According to r2SCAN, SnBeCs₂Te₄ (No. 15) has a magnetic moment of 0.0 μB per atom.
At the r2SCAN level, MgHf3B8 (P6/mmm) shows a magnetic moment of 0.0 μB per atom.